First-principles data

MnFeO3 (Pna21) by r2SCAN+U → calculated electronic band gap 0.70 eV
Sr2Pd3O4Cl2 (I4/mmm) by r2SCAN meta-GGA → maximum magnetic moment on an individual atom 0.07 μ_B, J$_s$ 0.02 T, magnitude of the spin polarisation of the Fermi-level density of states 50 %, FM stabilisation energy against the most favourable competing order 1 meV per magnetic atom
NbV6Ge4As2 (P6/mmm) by r2SCAN meta-GGA → calculated electronic band gap 0.00 eV
triclinic AuMnF$_6$ (P$\bar{1}$) by r2SCAN+U → average volume per atom 13.7 Å³ per atom
monoclinic Tl$_2$Te$_3$ (Cc) by r2SCAN meta-GGA → ρ 7.19 g/cc, energy relative to competing phases 32 meV/atom, cohesive energy per atom 2.40 eV/atom [lab value: density 7.988 g/cm³ (monoclinic, X-ray density, X-ray diffraction)]
rhombohedral Mo$_2$Tl$_3$Cl$_9$ (R3m) by r2SCAN+U → ρ 4.83 g/cc, energy relative to competing phases -29 meV/atom
monoclinic Pb$_2$KRbS$_3$ (Cc) by r2SCAN+rVV10 → average volume per atom 30.8 Å³ per atom
rhombohedral Co$_3$S$_8$ (R$\bar{3}$), double counting: fixed, kelvin: 600 by PBEsol+DMFT at 600 K with a fixed double counting, paramagnetic → band gap of the paramagnetic state from DMFT 0.0 eV, DMFT mass enhancement 1.5, DMFT electronic specific heat coefficient per formula unit 15.4 mJ/(mol K²), largest long-lived local moment along one axis in paramagnetic DMFT 0.3 μ_B, largest instantaneous local magnetic moment along one axis from DMFT 1.37 μ_B
rhombohedral YLiSe$_2$ (R$\bar{3}$m) by HSE06 hybrid DFT → calculated direct band gap 3.62 eV
rhombohedral CsN$_3$ (R$\bar{3}$m) by r2SCAN+rVV10 → total magnetic moment per atom 0.00 μ_B/atom
Li3Cr2MoO6 (C2/m) by r2SCAN meta-GGA → ρ 4.85 g/cc, energy relative to competing phases 60 meV/atom, cohesive energy per atom 5.12 eV/atom
rhombohedral NbNaCl$_6$ (R3), start: r²SCAN by GW (G₀W₀@r2SCAN) → calculated electronic band gap 4.50 eV